First-principles data

At the r2SCAN+D3(BJ) level, 2H-WSe2 shows a static permittivity of 12. Experiment gives WSe2 (P63/mmc) a static permittivity of 16 (in the basal plane).

According to PBEsol, MgZnCd2Te4 (P-4m2) (1 + 1 superlattice) (remark: doubtful) has a static permittivity of 11.